| Crystal | Symmetry | System | Functional | Remark | Net magnetic moment [μB/atom] |
|---|---|---|---|---|---|
| Sc5TiIn6 | Immm | (001) surface, 13.3 Å film | DFT (PBEsol) | - | 0.18 |
| Fe2Pt5Ni3(110) surface | P4/mmm | film thickness 7.6 Å | r2SCAN meta-GGA | - | 1.14 |
| IrCo | R-3m | - | r2SCAN meta-GGA | - | 1.03 |
| CrCu8 | I4/mmm | - | HISS | - | 0.50 |
| RuFeSi | Cmcm | (100) surface, 5.7 Å film | rVV10+SOC | - | 0.80 |
| CoNi3Mn4 | Im-3m | - | DFT-LDA | - | 2.20 |
| RuCo4In2Ga | I4mm | - | BEEF-vdW | - | 0.52 |
| Ni3In | Pm-3m | - | DFT-LDA | - | 0.00 |
| TiVO4(001) surface | C2/m | film thickness 12.3 Å | r2SCAN meta-GGA | - | 0.17 |
| CoCu2Al2(110) surface | I4mm | film thickness 4.2 Å | r2SCAN+rVV10 | - | 0.31 |
| Ni2AuZn | - | (100)-cut slab, ~8 Å thick, indexed on the ordered crystal's axes, outermost Au replaced by Ag | r2SCAN meta-GGA | doubtful: the cells may differ in a second way, such as a distortion that only some of them made, so their differences needn't come from the stated change | 0.18 |
| Tl2VClF5 | I4mm | - | HSE06 hybrid DFT | - | 0.11 |